ScAl7N8 (Cm), C on Al's site, an ordered alloy, on the 2a site with 4 N neighbours at a mean 1.91 Å by r²SCAN with HSE06 band edges (remark: a charge may not be stable; this method missed its lab check) → lower end of the stable charge-state range -3 e
GaInO4Zn (#160), Cr-on-Ga substitution (Cr_Ga) by r²SCAN with HSE06 band edges (remark: this method missed its lab check) → lower end of the stable charge-state range 0.00 e
C (#227), substitutional O impurity (O_C) by DD-RSH-CAM (remark: a charge may not be stable) → lower end of the stable charge-state range -2 e
rhombohedral Sb2Te3, Cr interstitial defect (Cr_i) by DD-RSH-CAM (remark: a lower state may be missing; a further charge may be stable; this method missed its lab check) → lower end of the stable charge-state range 0.00 e
HfO4Zr (#65), Ta-on-Hf substitution (Ta_Hf) by r²SCAN with HSE06 band edges (remark: the carriers may be the host's own; a charge may not be stable; a further charge may be stable; this method missed its lab check) → lower end of the stable charge-state range -3 e
3R-MoS2, Cu-on-Mo substitution (Cu_Mo) by DD-RSH-CAM (remark: a charge may not be stable; this method missed its lab check) → lower end of the stable charge-state range -3 e
ferroelectric LiNbO3, Cr interstitial defect (Cr_i) by r²SCAN with HSE06 band edges (remark: a lower state may be missing; a further charge may be stable) → lower end of the stable charge-state range 1 e
orthorhombic Sb2Se3 (#62), Si-on-Sb substitution (Si_Sb), Wyckoff position 4c, coordinated by 5 Se at an average distance of 2.84 Å by DD-RSH-CAM (remark: this method missed its lab check) → lower end of the stable charge-state range -1 e
diamond-cubic Ge, Ti interstitial defect (Ti_i) by DD-RSH-CAM (remark: a lower state may be missing; a further charge may be stable; this method missed its lab check) → lower end of the stable charge-state range 0.00 e
zinc-blende AsIn (#216), Mo interstitial defect (Mo_i) by DD-RSH-CAM (remark: a lower state may be missing; a further charge may be stable; this method missed its lab check) → lower end of the stable charge-state range 0.00 e
BN (F-43m), La on B's site by DFT-HSE06 → lower end of the stable charge-state range 0.00 e
2H-Se2W, Cr-on-W substitution (Cr_W) by DD-RSH-CAM (remark: a charge may not be stable; this method missed its lab check) → lower end of the stable charge-state range -2 e
wurtzite AlN, Ni-on-Al substitution (Ni_Al) by r²SCAN with HSE06 band edges (remark: this method missed its lab check) → lower end of the stable charge-state range -2 e
cubic In2O3, Co interstitial defect (Co_i) by r²SCAN with HSE06 band edges (remark: a lower state may be missing; a further charge may be stable) → lower end of the stable charge-state range 0.00 e
cubic O3Sc2, Al-on-Sc substitution (Al_Sc), Wyckoff 8a site, 6-fold coordinated by O, mean neighbour distance 2.12 Å by DD-RSH-CAM (remark: a further charge may be stable) → lower end of the stable charge-state range 0.00 e
zinc-blende GeSi, Ta interstitial defect (Ta_i) by DFT-HSE06 (remark: a lower state may be missing; this method missed its lab check) → lower end of the stable charge-state range -1 e
AsIn4P3 (#215), Cr interstitial defect (Cr_i), alloy with ordered site occupancies by r²SCAN+rVV10 with HSE06 band edges (remark: a lower state may be missing; a further charge may be stable) → lower end of the stable charge-state range 0.00 e
orthorhombic N5Ta3, Cu interstitial defect (Cu_i) by DFT-HSE06 (remark: a lower state may be missing; a further charge may be stable; this method missed its lab check) → lower end of the stable charge-state range 0.00 e
zinc-blende AlAs (#216), W interstitial defect (W_i) by DFT-HSE06 (remark: a lower state may be missing; this method missed its lab check) → lower end of the stable charge-state range 0.00 e
zinc-blende AsGa (#216), Fe interstitial defect (Fe_i) by DFT-HSE06 (remark: a lower state may be missing; a further charge may be stable; this method missed its lab check) → lower end of the stable charge-state range 0.00 e
YAG (Y3Al5O12) (Ia-3d), Ni on Al's site, on the 16a site with 6 O neighbours at a mean 1.92 Å by DD-RSH-CAM (remark: a charge may not be stable; the carriers may be the host's own; this method missed its lab check) → lower end of the stable charge-state range -2 e
2H-S2W, Ce-on-W substitution (Ce_W) by DD-RSH-CAM (remark: not checked against measurements) → lower end of the stable charge-state range -2 e
B-Nb2O5, Cu interstitial defect (Cu_i) by DFT-HSE06 (remark: a lower state may be missing; this method missed its lab check) → lower end of the stable charge-state range 0.00 e
2H-MoSe2 (#194), Sn-on-Mo substitution (Sn_Mo) by DD-RSH-CAM → lower end of the stable charge-state range -2 e
c-Si, substitutional Ir impurity (Ir_Si) by r²SCAN with HSE06 band edges (remark: a charge may not be stable) → lower end of the stable charge-state range -1 e
m-O2Zr, S-on-O substitution (S_O), Wyckoff position 4e, coordinated by 3 Zr and 1 O at an average distance of 2.21 Å by DFT-HSE06 (remark: a further charge may be stable; a charge may not be stable) → lower end of the stable charge-state range -2 e
cubic Y2O3 (Ia-3), Ru on Y's site, on the 8a site with 6 O neighbours at a mean 2.28 Å by DD-RSH-CAM (remark: a charge may not be stable; the carriers may be the host's own) → lower end of the stable charge-state range -5 e
wurtzite CdSe (P63mc), interstitial Si by DFT-HSE06 (remark: a lower state may be missing; a further charge may be stable; this method missed its lab check) → lower end of the stable charge-state range 0.00 e
α-Al2O3 (#167), Mn interstitial defect (Mn_i) by DD-RSH-CAM (remark: a lower state may be missing; a further charge may be stable; this method missed its lab check) → lower end of the stable charge-state range -2 e
monoclinic HfO2 (#14), In-on-Hf substitution (In_Hf) by DFT-HSE06 (remark: not checked against measurements) → lower end of the stable charge-state range -1 e
InSb-I, Mo interstitial defect (Mo_i) by r²SCAN+rVV10 with HSE06 band edges (remark: a lower state may be missing; a further charge may be stable; this method missed its lab check) → lower end of the stable charge-state range 0.00 e
α-GeTe (#160), Re-on-Ge substitution (Re_Ge) by r²SCAN+rVV10 with HSE06 band edges (remark: this method missed its lab check) → lower end of the stable charge-state range -1 e